compound	symmetry	functional	result
Zr₂NiPdCu₂Ga₂	P4̄m2, tetragonal	r²SCAN	orbital-resolved DOS at EF for Zr 4d (eV⁻¹ per Zr atom) 0.61; orbital-resolved DOS at EF for Ni 3d (eV⁻¹ per Ni atom) 0.41; orbital-resolved DOS at EF for Pd 4d (eV⁻¹ per Pd atom) 0.15; orbital-resolved DOS at EF for Cu 3d (eV⁻¹ per Cu atom) 0.13; orbital-resolved DOS at EF for Ga 4s (eV⁻¹ per Ga atom) 0.012; orbital-resolved DOS at EF for Ga 4p (eV⁻¹ per Ga atom) 0.23
Mg₂P₂Se₆	C2/m, monoclinic	r2SCAN+rVV10	stiffness matrix element C46 -1.3 GPa
Sc₃Ni₂Ir intermetallic	P3̄m1, trigonal	r²SCAN	mean Bader basin volume V_Bader of Sc 10.4 Å3; mean Bader basin volume V_Bader of Ni 19.1 Å3; mean Bader basin volume V_Bader of Ir 26.8 Å3
SrGdAuSe₃ (strontium gadolinium gold selenide)	Cmcm, orthorhombic	r2SCAN+rVV10	net spin moment 0.00 μB per atom